Calculated properties

LuTa<sub>7</sub>O<sub>19</sub> (P-6c2), (10-10) slab | r2SCAN | surface energy: 1.2 J/m²
RbLiZn3O4 (Cm), (010) surface | r2SCAN | surface energy: 0.9 J/m²
PbVO3 (P4mm), (101) surface | r2SCAN (remark: may be polar) | surface energy: 0.7 J/m²
Ba<sub>3</sub>Ag<sub>3</sub>Au<sub>2</sub> (P-62m), (11-21) slab | r2SCAN | surface energy: 0.5 J/m²
BaCuSiTe<sub>3</sub> (Pc), (010) slab | r2SCAN | surface energy: 0.2 J/m²
LiSc<sub>3</sub>O<sub>4</sub> (I4/mmm), (100) slab | r2SCAN | surface energy: 1.2 J/m²
TmNiSi<sub>2</sub> (Cmcm), (110) slab, no spin | r2SCAN | surface energy: 1.6 J/m²
chalcopyrite AISe (I-42d), (101) slab | r2SCAN+rVV10 | surface energy: 0.5 J/m²
AgCuInGaTe4 (I-4), (100) surface | r2SCAN+rVV10 | surface energy: 0.7 J/m²
Er<sub>2</sub>GaS (Cmcm), (101) slab | r2SCAN+rVV10 | surface energy: 1.2 J/m²
Y2Co17 (R-3m), (11-23) surface | r2SCAN | surface energy: 2.2 J/m²
Y<sub>4</sub>ThN<sub>5</sub> (I4/m), (310) slab | r2SCAN | surface energy: 1.1 J/m²
AcGaO3 (Pm-3m), (210) surface | r2SCAN | surface energy: 1.4 J/m²
In3SnI5 (P212121), (011) surface | r2SCAN+rVV10 | surface energy: 0.2 J/m²
beta-molybdenum diboride, (10-14) slab | r2SCAN | surface energy: 2.4 J/m²
Pd6GaAl (P4/mmm), (100) surface | r2SCAN | surface energy: 1.5 J/m²
Ca<sub>4</sub>IrO<sub>6</sub> (R-3c), (10-10) slab | r2SCAN | surface energy: 1.1 J/m²
ordered InTe<sub>0.5</sub>Se<sub>0.5</sub> (P-6m2), (10-13) slab | r2SCAN | surface energy: 0.4 J/m²
Nb3Sb (Pm-3n), (211) surface | r2SCAN | surface energy: 2.1 J/m²
GaSiS<sub>3</sub> (P-31m), (10-13) slab | r2SCAN+rVV10 | surface energy: 0.3 J/m²
ordered CdSn<sub>0.5</sub>Si<sub>0.5</sub>P<sub>2</sub> (I-4), (100) slab | r2SCAN | surface energy: 0.9 J/m²
RbLuO2 (R-3m), (10-11) surface | r2SCAN | surface energy: 0.8 J/m²
TiW<sub>7</sub> (R-3m), (12-38) slab | r2SCAN+rVV10 | surface energy: 4.0 J/m²
Ti<sub>3</sub>ZnO (Pm-3m), (110) slab | PBEsol | surface energy: 2.1 J/m²
Fe<sub>5</sub>Ga<sub>2</sub>Si (P4/mmm), (112) slab | r2SCAN | surface energy: 1.6 J/m²
ordered Hg<sub>0.25</sub>Cd<sub>0.75</sub>Te (I-42m), (001) slab | r2SCAN+rVV10 | surface energy: 0.3 J/m²
Ti6N (P-31m), (0001) surface | r2SCAN | surface energy: 2.4 J/m²
Pb<sub>2</sub>Bi<sub>2</sub>Se<sub>5</sub> (P-3m1), (0001) slab | r2SCAN+rVV10 | surface energy: 0.1 J/m²
CaPb3Se4 (Pm-3m), (100) surface | r2SCAN+rVV10 | surface energy: 0.4 J/m²
MgMnFe (Amm2), (011) surface | r2SCAN | surface energy: 1.2 J/m²
MgBeS<sub>2</sub> (I-42d), (103) slab | r2SCAN | surface energy: 0.8 J/m²
KIr<sub>2</sub>O<sub>6</sub> (P-31m), (10-12) slab | r2SCAN | surface energy: 0.5 J/m²